DFT results

crystal	space group	case	theory	remark	result	measured
ZrSiN₂F₂	-	(010) surface slab, thickness ≈ 7 Å, indices referred to the ordered cell, H substituted for the outermost F	HSE06@PBE	-	computed minimum direct energy gap 3.990 eV	-
Na2MgSeS	I212121	-	PBEsol	-	mean S–neighbor distance (6 nearest neighbors) 2.676 Å	-
hexagonal-diamond germanium	P6₃/mmc, #194	(112̄0)-oriented surface, 12.0 Å thick hydrogen-passivated film	PBEsol	-	surface energy γ relative to the bulk crystal and gas-phase H₂ 0.372 J/m²	-
AgTh₂	-	(101) surface slab, roughly 9 Å in thickness, outermost Ag sites occupied by Hg	r2SCAN	-	workfunction 3.4 eV	-
Na3PaF8	I4/mmm	O substituting for F, 12.5% O	HSE06	doubtful	computed largest energy gap near the Fermi level 3.155 eV	-
rutile tin(IV) oxide	P4₂/mnm, #136	-	HSE06@PBE	-	computed minimum direct energy gap 2.726 eV	band gap = 3.6 eV (bulk)
MoW₃O₁₂	P4, #75	Ta on the W site (site 1 of 3), 1/6 substitution	PBE	doubtful: it includes the strain energy of another functional's geometry	substitution energy E_sub -0.8 eV	-
Re₂C	P6₃/mmc, #194	neutral C self-interstitial, in the rhenium-rich limit, using a cell of 24 atoms	r2SCAN	doubtful: it includes the strain energy of another functional's geometry	formation energy E_f 3.6 eV	-
WMoTe4	Cm	sheet, 1 layer	revTPSS	-	valence band maximum below the vacuum level 4.9 eV	-
Zr₃Si	P4₂/n, #86	-	PET-MAD-S 1.6 (machine-learned potential)	-	volume per atom 21 Å3/atom	-
Co₉RhIr₂	P6̄2m, #189	-	r2SCAN	-	magnetization M 1.5 μ_B/atom	-
AlCr₂	-	(110) surface slab, roughly 8 Å in thickness, outermost Al sites occupied by Mg	LDA	-	density of states within about 0.2 eV of the Fermi energy 1.150 states/eV per atom	-
LiAlS2	R3m	Mg substituting for Al, 1 in 7	PBEsol	doubtful: the moment doesn't fit the electron count, so bands are partly filled on this k-mesh	computed largest energy gap near the Fermi level 1.899 eV; computed ε(lowest unoccupied) − ε(highest occupied) 0.000 eV	-
GaIn₅As₅Sb	P3m1, #156	neutral vacant Ga site, simulation box of 48 atoms	PBEsol	doubtful	total spin magnetic moment of the cell 1 Bohr magnetons	-
GaAlTe₂	-	Pb on the Ga site in a sheet, Pb doping level: 20%	LDA	-	computed largest energy gap near the Fermi level 0.748 eV; computed ε(lowest unoccupied) − ε(highest occupied) 0.000 eV	-
Hg₂CdSe₃	P3m1, #156	neutral vacant Hg site (site 1 of 2), 24-atom simulation cell, with respect to the elemental phases	r2SCAN	-	formation energy E_f 2.3 eV	-